{"formula": "YNb2Ru2", "sg": "No. 139", "xc": "DFT-r2SCAN", "lightness in the CIE L*a*b* color space": 75, "CIELAB a*": 3, "CIELAB b* (+ yellow, − blue)": -2, "metric chroma C*ab": 4}